RPBE//rev-vdW-DF2 run on elementary step cyclo-CH(O)CHCHCHCH* → (Cp)* + O* over W(110) finished: forward barrier Ea,fwd, referenced to the adsorbed reactant = 0.27 eV
DFT (PBEsol) run on rutile TiO2 with 1 Al for Ti and 1 Cl for O in 8 formula units, lowest arrangement found, stress-free, space group Cm, the ideal rutile cell's axes a ≤ b, single domain at 0 K and fixed strain (remark: the same calculation in r2SCAN+rVV10 missed its lab check; the cell is polar, so this may be a frozen ferroelectric's response; undoped rutile TiO2 comes out much too soft) finished: effective dielectric constant along the c axis over a ±1 MV/cm field range = 82.0, induced polarization at 1 MV/cm in the stiffer direction along the c axis = 6.85 μC cm⁻², Wst at 1 MV/cm (along c, stiffer sense) = 3.31 J/cm³, induced polarization at 1 MV/cm in the softer direction along the c axis = 7.49 μC cm⁻², capacitive energy density at a c-axis field of 1 MV/cm (dielectrically softer polarity) = 3.73 J/cm³
transition-state theory on optB88-vdW//r2SCAN+rVV10 run on amorphous Al2O3 surface with an OH density of 7.2 nm⁻², reaction O-H* + MoOCl4 → O-MoOCl3* + HCl at a full inhibitor layer of acetylacetone (enol) (bound by Hacac + OH* → C5H7O2* + H2O; 3.6 per nm²), 1.11 nm² periodic slab, gas held at 10 Pa (remark: not checked against measurements; a product has no bond to the surface, and might desorb; from a constrained structure, not a true saddle; one patch of a glass that a learned potential made; the slab has a lower form; with estimated vibrations) finished: decadic logarithm of the reverse reaction rate constant, k in s⁻¹, at 400 °C = 11.0
r2SCAN-D4//PBE0-D3(BJ) run on gas-phase reaction cyclo[CH(CH2CH3)CH2CH2CH2CH2CH2] → cyclo[C(CHCH3)CH2CH2CH2CH2CH2] + H2 (remark: not checked against measurements) finished: reaction enthalpy at 298 K = 115.4 kJ/mol
transition-state theory on rev-vdW-DF2//r2SCAN+rVV10 run on (2×1) phase of H-covered Si(001), reaction Si2H6(g) + H* → Si2H5* + H2(g) (exchange with a surface group; the molecule's Si atom gives one of its own H atoms to the leaving group, and takes the surface's) at a surface Ge atom next to Ge, surface cell area 2.36 nm² (remark: not checked against measurements) finished: log10(rate/s⁻¹) per free site from the gas at 1 Torr, 400 °C = -9.5, log10(rate/s⁻¹) per free site from the gas at 1 Torr, 600 °C = -6.4, log10(rate/s⁻¹) per free site from the gas at 1 Torr, 800 °C = -4.5, log10(rate/s⁻¹) per free site from the gas at 1 Torr, 1000 °C = -3.1, log k (base 10, s⁻¹) referenced to the adsorbed state, T = 400 °C = -1.2, log k (base 10, s⁻¹) referenced to the adsorbed state, T = 600 °C = 2.3
CCSD(T)//ωB97X-D3(BJ) run on gas-phase DEA channel Ge(OH)4 + e⁻ → Ge(OH)3 + OH⁻ (remark: not checked against measurements) finished: thermodynamic threshold (T = 0 K) = 2.83 eV
PBE0-D3(BJ) run on the gas-phase reaction CaEt2 → CaEt + Et finished: Ca-C bond distance to the departing ligand in the reactant complex = 2.344 angstrom, sum of Wiberg-Mayer bond orders to the leaving ligand = 0.42, compliance-based force constant of the bond that breaks = 116 N/m, total Bader charge of the departing ligand in the reactant complex = -0.74 e, electronic dissociation energy to frozen fragments = 216 kJ/mol
PBE0-D3(BJ)//ωB97X-D3(BJ) run on the gas-phase ion-pair formation e⁻ + SnH3Et → SnH3⁻ + C2H5⁺ + e⁻ (remark: not checked against measurements) finished: thermodynamic threshold (T = 0 K) = 8.96 eV
HSE06 on r2SCAN geometries run on amorphous InGaZnO_x (In/Ga/Zn molar ratio 1/3/6), O atom (bonded to 2 In, 1 Ga and 1 Zn; 2.98 Å from the defect) at an O vacancy (charge 0; the missing O was bonded to 1 In, 2 Ga and 1 Zn; nearest metals Ga at 1.6 Å, Ga at 1.7 Å, Zn at 1.8 Å, In at 2.8 Å and Ga at 3.2 Å) (remark: such values missed their lab check; a learned potential made the glass) finished: ¹⁷O QCC (C_Q) = -2.72 MHz
RPA+rSE@PBEsol//r2SCAN+rVV10 run on CH4 on amorphous SiO2 with 4.1 OH/nm², non-dissociative adsorption, θ = 0.69 nm⁻² (remark: the same calculation in CCSD(T)-corrected RPA+rSE missed its lab check; one small patch, and a learned potential made the glass; the surface is metastable, as it has a lower form) finished: ΔE_ads (negative means binding) = -0.20 eV
CCSD(T)//ωB97X-D3(BJ) run on ligand exchange between ScBr3 and SiH3N(CH3)2 to give Sc(N(CH3)2)Br2 and SiH3Br in the gas phase (remark: not checked against measurements) finished: enthalpy of reaction at 298 K = 40.7 kJ/mol
r2SCAN meta-GGA run on interstitial H in amorphous In-Zn oxide (In:Zn = 1:2), charge 0, with H bonded to Zn at 1.74 Å, Zn at 1.79 Å, In at 2.30 Å, and 2.24 Å from the nearest O (remark: a learned potential made the glass) finished: QTAIM charge of H = -0.19 e